Calculated properties

r2SCAN+D3(BJ)-ATM predicts that Ca4N2HCl [R-3m] has a total (electronic + ionic) dielectric constant of 13.4.